We ran r2SCAN on r2SCAN+rVV10 geometries on a surface Si atom (bonded to 3 O, and to O of the adsorbate; 1.0 Å below the adsorbate-free surface's top heavy atom) beside reacted atomic O (turned into HO2 (with OH from the slab, on Si)) on SiO2(0001) (α-quartz, 9.7 geminal silanols/nm²) (coverage 0.70 per nm²) (remark: other products may be lower) and found that its ground-state Bader charge of Si is 3.21 e and its Si Bader charge (core-hole state, incl. hole charge) is 3.45 e.